DFT results

[PBEsol+D3(BJ)] SrZnP (#12): average volume per atom = 22.0 Å³/atom
[DFT-PBEsol] LaLu4AgS8 (#160): formation energy per atom = -1.80 eV atom⁻¹
[DFT-r2SCAN] MgIn3O (#221): average volume per atom = 22.1 Å³/atom
[DFT-PBEsol] In2AlP2Sb (P-3m1): average volume per atom = 21.1 Å³/atom
[PET-OMat-S (machine-learned potential)] TiIr5P (#123): C44 = 121.5 GPa, Poisson's ratio from the Hill-averaged bulk and shear moduli = 0.294, vL (polycrystal) = 5.085 km s⁻¹, transverse wave speed cT in a polycrystalline solid = 2.747 km s⁻¹, θD from elastic constants = 373.1 K
[DFT-HSE06] ZnGePAs (#160), pressurized to 2 GPa: average volume per atom = 21.1 Å³/atom
[r²SCAN+D4] Cd4HgSe5 (#160), pressurized to 4 GPa: theoretical band gap = 0.59 eV
[r²SCAN+D4] Ca3BPO3 (#194) (remark: doubtful): hole conductivity effective mass (directional harmonic mean) = 1.528 m₀
[DFT-HSE06] GdOs2Si2 (I4/mmm): DOS near EF (about ±0.4 eV) = 0.396 states/eV per atom, largest single-site spin moment (m_max) = 7.061 Bohr magnetons
[r²SCAN+D4] Mg4ZnS2Se3 (Imm2): average volume per atom = 23.8 Å³/atom
[HISS+SOC] Ga5AsSb4 (#119): theoretical band gap = 0.74 eV [measured: GaAs0.2Sb0.8 (alloy, F-43m): band gap 0.68 eV (polycrystal, 300 K, optical)]
[SCAN+rVV10] CaCuGaAl2 (#107): DOS near EF (about ±0.2 eV) = 0.318 states/eV per atom